First-principles data

1. HfZrO4 (space group Pc), Y on Zr's site, net spin 2 μB at charge +1 and 1 μB at charge 0: DFT (r2SCAN) (remark: the same atoms are lower as another defect; one charge would lose its carrier to a band; the host itself traps this carrier about as well; this method missed its lab check) transition level above valence band (+1/0) -0.14 eV, transition level below conduction band (+1/0) 4.61 eV